Compound & Space group & Method & Difference between the lowest direct and fundamental band gaps (E_dir − E_g) in DD-r2SCANH [eV] \\
\hline
orthorhombic ZrCaO₃ & - & DD-r2SCANH with spin-orbit coupling & 0.00 \\
NbO₅As & P4/n & DD-r2SCANH with spin-orbit coupling & 0.22 \\
GaS2 & P-1 & DD-r2SCANH with spin-orbit coupling & 0.03 \\
Cd₂MgSe₂S & Cmc2₁ & DD-r2SCANH with spin-orbit coupling & 0.00 \\
Zn₂GeSiN₄ & P2₁ & DD-r2SCANH with spin-orbit coupling & 0.00 \\
cubic ZnSe & - & DD-r2SCANH with spin-orbit coupling & 0.00 \\
CdSr₃O₄ & Pm-3m & DD-r2SCANH with spin-orbit coupling & 0.27 \\
Ga₅AgSe₄S₄ & P-42m & DD-r2SCANH with spin-orbit coupling & 0.26 \\
Ti₃MgLa₂Ca₂O₁₂ & P-1 & DD-r2SCANH with spin-orbit coupling & 0.00 \\
La₄O₄Se₂S & Amm2 & DD-r2SCANH with spin-orbit coupling & 0.00 \\
Cs₂TeO₄ & Pnma & DD-r2SCANH with spin-orbit coupling & 0.00 \\
NaCl-type BaPo & - & DD-r2SCANH with spin-orbit coupling & 0.54 \\
RhSbSe & P213 & DD-r2SCANH with spin-orbit coupling & 0.36 \\
CuAlGeS4 & I-4 & DD-r2SCANH with spin-orbit coupling & 0.24 \\
MgAg₂SiTe₄ & I-42m & DD-r2SCANH with spin-orbit coupling & 0.00 \\
ScZnCsS₃ & Cmcm & DD-r2SCANH with spin-orbit coupling & 0.07 \\
InMgAgTe₃ & Cm & DD-r2SCANH with spin-orbit coupling & 0.00 \\
Au₄SO₄Te & P2₁3 & DD-r2SCANH with spin-orbit coupling & 0.09 \\
BaZn2O3 & Pna21 & DD-r2SCANH with spin-orbit coupling & 0.00 \\
ZnInAsSe & R3m & DD-r2SCANH with spin-orbit coupling & 0.00 \\
Lu₂Ba₃O₅Te & P4/mmm & DD-r2SCANH with spin-orbit coupling & 0.00 \\
Ta₃Bi₇O₁₈ & C2/m & DD-r2SCANH with spin-orbit coupling & 0.05 \\
In₃SbS₆ & P2₁/m & DD-r2SCANH with spin-orbit coupling & 0.14 \\
GaIn₃P₄ & I-42m & DD-r2SCANH with spin-orbit coupling & 0.00 \\